Computed values

Crystal & Symmetry & Method & Remark & Formation energy [eV/atom] \\
\hline
tetragonal AuGa & I4_1/amd, #141 & WC & - & -0.10 \\
monoclinic ordered SnSe0.6Te0.4 & C2/m, #12 & LDA & doubtful: it includes the strain energy of another functional's geometry & -0.39 \\
rhombohedral Ca2NH & R-3m, #166 & HSE06 & doubtful: it includes the strain energy of another functional's geometry & -0.79 \\
monoclinic ordered Hg0.5Zn0.5GeTe2 & C2/m, #12 & r2SCAN+rVV10 & doubtful: it includes the strain energy of another functional's geometry & -0.08 \\